Simulation summary

Q: What does r2SCAN+rVV10 give for vacancy-compensated Ca-doped Hf0.75Zr0.25O2 (monoclinic, P21/c) with 6.25% Ca on cation sites and 3.12% vacancies on O sites (0 GPa, Hf23Zr7Ca2O62 quasirandom supercell, single configuration)?
A: The average AIM (Bader) charge of Ca is 1.57 e, the average AIM (Bader) charge of Hf is 2.72 e, the average AIM (Bader) charge of Zr is 2.67 e and the average AIM (Bader) charge of O is -1.36 e.